Within r2SCAN+rVV10, LuO(SH) (space group C2/m) is found to have a volume per atom of 14.5 Å³/atom. Within r2SCAN+rVV10, RbK₃Pt₂Te₄ (space group Pmmn) is found to have an E_form of -0.94 eV atom⁻¹.